Cr2P (P-62m)
functional: r²SCAN
E_f: -0.41 eV per atom

Th2RhAuPb2 (P6_3mc, no. 186)
functional: r²SCAN
E_f: -0.70 eV per atom

Y2Fe12Co5 (R-3m)
functional: r²SCAN
E_f: -0.05 eV per atom

CdInAsS (R3m, no. 160)
functional: r²SCAN
E_f: -0.58 eV per atom

C6P2O5 (C2, no. 5)
functional: r²SCAN
E_f: -1.08 eV per atom

Mg2Ni3GaO8 (Imm2, no. 44)
functional: r²SCAN
E_f: -1.78 eV per atom

TlErS2 (R-3m)
functional: GGA-PBE
E_f: -1.50 eV per atom

CoSbF8 (P-1, no. 2)
functional: r2SCAN+U
E_f: -2.29 eV per atom

RbVWO6 (Cc, no. 9), without spin polarization
functional: r²SCAN
E_f: -2.45 eV per atom

MgCu5Al2 (P4/mmm)
functional: GGA-PBE
E_f: -0.17 eV per atom

Mn2FeSb2 (P3m1, no. 156)
functional: r²SCAN
E_f: -0.04 eV per atom

PaTiAs (P4/nmm, no. 129)
functional: r²SCAN
E_f: -0.75 eV per atom

LiAg2IrF6 (R-3)
functional: r²SCAN
E_f: -1.75 eV per atom

YBeSi (I4_1md, no. 109)
functional: r²SCAN
E_f: -0.69 eV per atom

K4SeS2 (R-3m, no. 166)
functional: r2SCAN+rVV10
E_f: -1.12 eV per atom

CsCoO2 (P212121)
functional: r2SCAN+rVV10
E_f: -1.48 eV per atom

2H-CaGe2
functional: r²SCAN
E_f: -0.56 eV per atom

Ba2PCl (Pnma, no. 62)
functional: r2SCAN+rVV10
E_f: -1.95 eV per atom

MnNiIrAl (F-43m, no. 216)
functional: r²SCAN
E_f: -0.65 eV per atom

Zr4CuHg3 (I4/mmm, no. 139)
functional: GGA-PBE
E_f: -0.14 eV per atom

ThZnGa2 (Cmcm, no. 63)
functional: r²SCAN
E_f: -0.58 eV per atom

ZnTiN2 (Pna2_1, no. 33)
functional: r²SCAN
E_f: -1.06 eV per atom

CoCl2·2H2O (I-4m2, no. 119)
functional: r²SCAN
E_f: -1.02 eV per atom
experimental value: CoCl2(H2O)2 (C2/m): formation enthalpy = -1.063 eV/atom (298.15 K)

BaSrNiMoO6 (F-43m)
functional: r²SCAN
E_f: -2.51 eV per atom